LAK on r²SCAN geometries predicts that an O atom (bonded to 3 In and 1 Zn at 2.08 to 2.19 Å) in amorphous ternary oxide containing indium and zinc in a mole ratio of 1 to 1 (defect-free, quenched sample 7) (remark: such values missed their lab check; a learned potential made the glass) has a ¹⁷O QCC (C_Q) of 3.12 MHz.
PBEsol on r²SCAN+rVV10 geometries predicts that (001)-oriented polar orthorhombic ZrO<sub>2</sub> (space group Pca2_1) between short-circuited (110)-oriented tungsten electrodes (8 cation planes thick, bcc W strained to fit the film, abrupt single-domain model, polarization counted from cubic fluorite, with 1/2 O removed and 1/2 F added for each outermost cation at its top interface, polarized away from the top interface) (remark: not checked against measurements) has an electric field in the film perpendicular to the interfaces (positive in the polarisation direction) of 2.8 MV/cm.
G0W0@ωB97X-D3(BJ)//ωB97X-D3(BJ) gives gaseous SnEt2 (name: diethyltin) an ionisation energy of occupied level 1, counted from the highest, degenerate levels grouped of 7.9 eV.
RPBE//rev-vdW-DF2 gives cleavage of SiHCl<sub>3</sub>* into SiCl<sub>3</sub>* + H* on a NiSi<sub>2</sub>(111) slab terminated by Si and pre-covered by 5.2 CH<sub>2</sub>CHCH<sub>2</sub> per nm² (1.15 nm² cell) (remark: the layer has a lower arrangement that the search missed; the surface itself rearranges; the search may have missed a lower arrangement of the layer; no saddle was found on the path; it binds differently on the clean surface) a change in energy of the proposed path's highest point on going from the clean to the covered surface, both measured from the gas of 0.75 eV.
r²SCAN predicts that the 15 O atoms (those within 4 Å of the defect) at an O vacancy with one H 2.3 Å away (charge -1; as H on metal; the missing O was bonded to 3 In; the metals nearest to the vacant site are In at 1.5 Å, In at 1.9 Å, In at 2.3 Å, In at 3.1 Å and In at 3.5 Å) in amorphous phase of In-Ga-Zn-O with 10:1:1 cation stoichiometry (remark: not checked against measurements; a learned potential made the glass; it may ionize in a larger cell; metals trap two of the electrons, and in HSE06 such forms are almost never as stable as charge +1; without the cell's charged background, about 0.2 eV higher per unit of positive charge) has a mean initial-state ΔE<sub>B</sub>(O 1s) relative to the same atoms with no defect of -0.09 eV.
r²SCAN predicts that an indium-for-titanium substitution (InTi) in hexagonal pentatitanium trisilicide [P6<sub>3</sub>/mcm] (the lowest of the inequivalent sites) (remark: not checked against measurements) has a solution energy of In relative to bulk In and bulk Ti of 1.90 eV.
r²SCAN gives Hf<sub>i</sub> diffusion in cubic boron nitride [F-43m] (path: the lowest for long-range travel, charge +2) (remark: not checked against measurements) a migration barrier E<sub>m</sub> of 3.88 eV, an activation volume for migration (positive when the barrier increases with pressure) of -0.9 Å3, a rate of change of the diffusion barrier with equibiaxial tensile strain in the (001) plane, lowest value over orientations of -78 meV/%, a strain derivative of the migration barrier for biaxial strain in the (001) plane (tensile positive), maximum over orientations of 105 meV/%, a lowest (signed) strain coefficient of the migration energy among orientations, under uniaxial tension along [110] of -163 meV/% and a maximum strain derivative of the migration barrier over orientations, uniaxial stress along [110] (tensile strain positive) of 84 meV/%.
r²SCAN-D4//ωB97X-D3(BJ) predicts that the gas-phase abstraction reaction of Nb(CH<sub>3</sub>)<sub>3</sub>Cl<sub>2</sub> with CH<sub>3</sub> to give Nb(CH<sub>3</sub>)<sub>3</sub>Cl and CH<sub>3</sub>Cl (remark: the same calculation in ωB97M-V missed its lab check on activation energies; the saddle lies below the separated products) has an enthalpy of the doublet transition state relative to the separated reactants at 298 K of 45.6 kJ mol⁻¹.
harmonic transition-state theory on r²SCAN+rVV10//rev-vdW-DF2 predicts that the reaction Ni(CH3C(O)CHC(CH2)O)* → Ni* + CH3C(O)CHC(CH2)O* on Ni/Si-terminated NiSi(010) (axes b < a < c) (remark: the same calculation in rev-vdW-DF2 missed its lab check on barriers) has a log10 k<sub>f</sub>(200 °C) in s⁻¹ of 10.6, a log10 k<sub>f</sub>(300 °C) in s⁻¹ of 11.2, a log10 k<sub>f</sub>(400 °C) in s⁻¹ of 11.6 and a base-10 logarithm of the per-site reverse rate constant in s⁻¹ at 300 °C and unit coverages of 3.4.
r²SCAN predicts that Ga-site Cr at a perfect (undissociated) screw dislocation in cubic gallium arsenide [F-43m] (Burgers vector 1/2⟨110⟩, line along ⟨110⟩, core structure: glide set, reconstructed with a double period, one defect per 16.0 Å of line) (remark: this method missed its lab check in Si) has a dislocation binding energy of the defect with charge -1, positive if attractive of 1.08 eV and a dislocation binding energy of the defect with charge 0, positive if attractive of 0.81 eV.
HSE06 ΔSCF on r²SCAN+rVV10 geometries predicts that a surface O atom (bonded to Si, and to Ta of the adsorbate; 0.1 Å above the adsorbate-free surface's top heavy atom) beside the adsorbed product of the step O-Ta(NMe2)4* + NH3 → O-Ta(NH2)(NMe2)3* + HNMe2 (earlier: Ta(NMe2)5 binds at O-H and loses NMe2 as HNMe2) on α-cristobalite SiO<sub>2</sub> (101) with silanol number α<sub>OH</sub> = 4.9 nm⁻² (single silanols) (coverage 0.61 per nm²) (remark: its lab check passed, but had no case like this; the product may have lower forms) has an O 1s core-level binding energy (CLBE, from the surface's pre-adsorption vacuum level, aligned to one measured peak) of 536.40 eV and a XPS chemical shift of O 1s from the substrate component of -1.55 eV.
r²SCAN-D4/SMD//B3LYP-D4 gives the reaction in water in which H<sub>2</sub>O<sub>2</sub>, acting with NH<sub>3</sub>, oxidizes the Si–Ge bond of SiH<sub>2</sub>(OH)-GeH<sub>3</sub> (a molecular model of SiGe) (3 further explicit waters, etchant at 1 mol/L, its parts already together, multistep oxidation) (remark: this method missed its lab check; the change with temperature is unreliable; ωB97M-V's barriers for Ge and SiGe are far above those from measured etch rates) a log10 of the reaction rate per bond in 1/s from the Eyring equation at 80 °C with the preassociated etchant complex at 1 M of 7.6.